DFT results

Q: What does RPBE//rev-vdW-DF2 give for the reaction SiClI3* → SiI3* + Cl* on Si-terminated C49-TiSi2(021) (axes a < c < b) (remark: the path may rise further; only an estimate, as no saddle converged; further bonds break past the saddle)?
A: The ETS − E(gas-phase reactant) is 0.72 eV.